Calculated properties

With HISS, we obtain for an As dangling bond on an As–As pair whose other back-bonds go to two Ga, near the Al2O3/As-terminated GaAs(001) interface (1.2 Å into the GaAs from interface 1, the upper As-terminated (001) face of GaAs against Al2O3, total charge 0, reaction: among the atoms of As• + HCl, a step that breaks Cl-H and forms As-H) (remark: one path at one site in one model; not checked against measurements) an energy of reaction (final minus initial state) of -1.96 eV.

With rev-vdW-DF2//r²SCAN+rVV10, we obtain for the etch step (*Ge)2GeF2 + Br2(g) → (*Ge)GeBrF2 + *GeBr (Br2 breaking the Ge-Ge back bond; once the site has reacted with 1 F2) on (111) surface of germanium with one F atop every top-layer Ge atom (1.25 nm² surface cell) (remark: not checked against measurements; an adsorbed atom starts beneath the surface; other bonds change too) a reaction energy ΔE = E(product) − E(separated reactants), most favorable site found of -0.84 eV.

With RPBE//r²SCAN+rVV10, we obtain for the etch step *GaCl2 + Cl2(g) → *GaCl2-Cl + Cl (on 1 As), where Cl is shared with Ga (Cl2 splitting its Cl-Cl bond; once the site has reacted with 2 Cl2) on GaAs(110) (clean surface) (1.35 nm² surface cell) (remark: not checked against measurements) an energy of reaction (infinitely separated reactants to product) of -2.39 eV.

With ωB97M-V/SMD//B3LYP-D4, we obtain for the first intermediate in the aqueous cleavage of the Ge-Si bond of Ge(OH)2-Si on an edge of a ten-atom cage cut from silicon and capped with H, as on a (100) face, with Si elsewhere (a cluster model of SiGe) by HF (3 further explicit waters, etchant at 1 mol/L, associative path; at this point: adduct) a Ge-Si WBO (bond to leaving group) of 0.92, a central Ge atomic charge (IAO) of 0.90 e, a leaving-silicon IAO charge of 0.05 e and a Wiberg bond order of the new Ge–F bond of 0.29.